Computed values

| compound | space group | system | theory | remark | magnetic moment [Bohr magnetons per atom] | experimental value |
|---|---|---|---|---|---|---|
| FeC2N2S2 | C2/m | - | DFT-LDA | not the ground state | 0.57 | - |
| FeGa | #63 | - | HSE12 | not the ground state | 1.38 | - |
| VSTe | P3m1 | - | HSE06 hybrid DFT | - | 0.48 | - |
| Sn$_3$V | #139 | - | AM05 | - | 0.74 | - |
| F$_6$NaRu | #148 | +1% biaxial strain in the (0001) plane | r²SCAN+SOC | - | 0.37 | - |
| Fe$_3$Pt | #166 | - | SOGGA | - | 2.07 | Fe3Pt (Cu3Au (L1_2) type, ordered, Pm-3m): saturation moment per atom 2.2 μB (extrapolated to 0 K, magnetization) |
| Al$_3$V$_2$Zn$_3$ | #21 | - | WC | - | 0.00 | - |
| TaRu2Cu | I-4m2 | on the lattice of TaRu2Pt | r²SCAN-L | - | 0.33 | - |
| SSeV | #156 | on the lattice of HfSSe | HISS | - | 0.33 | - |
| AuNi$_2$ | #139 | - | r2SCAN meta-GGA | - | 0.46 | - |
| CdF$_6$InMo | #149 | - | r²SCAN+rVV10 | doubtful: it relaxed to a cell whose proportions differ from the given one's by over 8% | 0.33 | - |
| FePdPtTa | #119 | +1% biaxial strain in the (001) plane | r2SCAN meta-GGA | - | 0.53 | - |